Simulation summary

## α-Ge, manganese in an interstitial position, at the measured lattice, charge +2, spin 5/2, about Td symmetry, nucleus: Ge with 4 Ge at 2.45 to 2.52 Å and 1 Mn at 2.58 Å, 2.58 Å from the atom with the most spin, mean of 4 alike
r2SCAN on HSE06 geometries results
remark: the isotropic part lacks core polarization
⁷³Ge Fermi contact hyperfine interaction: 0.20 MHz
⁷³Ge dipolar hyperfine constant T (A∥ = a_iso + 2T): 0.58 MHz